Compound & Symmetry & Functional & Remark & Formation energy [eV per atom] & measured \\
\hline
Sn2SrTe3 & P-3m1, no. 164 & rev-vdW-DF2 & doubtful: it includes the strain energy of another functional's geometry & -0.76 & - \\
TaAg3 & P-6m2 & MACE-MPA-0 (machine-learned potential) & - & 0.17 & - \\
AsBiGa2 & I-42d, no. 122 & SOGGA & - & -0.07 & - \\
B3CHf2 & Imm2, no. 44 & r2SCAN-L & - & -0.63 & - \\
AuCs2NaO & P4/mmm, no. 123 & WC & doubtful: it includes the strain energy of another functional's geometry & -0.69 & - \\
Li4N6PbSnSr3 & Cm, no. 8 & optB88-vdW & - & -0.49 & - \\
AsAuMg & P63mc, no. 186 & PET-OMAD-S (machine-learned potential) & - & -0.34 & - \\
BiLiSr & P63/mmc, no. 194 & HSE06 & - & -0.96 & - \\
Ba2S3SeTe2 & Fmm2, no. 42 & LDA & doubtful: it includes the strain energy of another functional's geometry & -1.14 & - \\
CuInO6Si2 & R32, no. 155 & r²SCAN & - & -1.97 & - \\
SnSi5C6 & P31m & mBEEF & - & -0.12 & - \\
PdGa2 & Fm-3m & r2SCAN-L & - & -0.39 & - \\
Mn3Si & Pm-3n & r2SCAN-L & doubtful & -0.18 & Mn3Si (Fm-3m): formation enthalpy = -136.8 kJ/mol, or -0.35451 eV/atom \\
As3Li4PZn4 & Cm, no. 8 & PBEsol & - & -0.49 & - \\
GaTa2 & P63/mmc, no. 194 & HSE06 & - & -0.19 & - \\
InMg5Pd & P4/mmm, no. 123 & PBEsol & - & -0.28 & - \\
Na2Mg2PAs & P4mm & PBEsol+D3(BJ) & doubtful: it includes the strain energy of another functional's geometry & -0.63 & - \\
RhTa2 & I4/mcm, no. 140 & vdW-DF-C09 & doubtful: it includes the strain energy of another functional's geometry & -0.28 & - \\
Hf2KO6Sr & P4/mmm, no. 123 & SevenNet-0 (machine-learned potential) & - & -2.98 & - \\
Ga2O3 & R3m & PBEsol & - & -1.87 & Ga2O3 (β, monoclinic, C2/m): formation enthalpy = -1089.1 kJ/mol \\
Al6Nb2Pt3Ta & Cmmm, no. 65 & SOGGA & - & -0.61 & - \\
AlAs4Ga6P3 & R3m, no. 160 & LDA & doubtful: it includes the strain energy of another functional's geometry & -0.38 & - \\
CsLiO4Te & F-43m, no. 216 & r2SCAN+D4 & - & -1.56 & - \\
C2GeSn5 & Pmm2, no. 25 & PET-MAD-S 1.6 (machine-learned potential) & - & 0.60 & - \\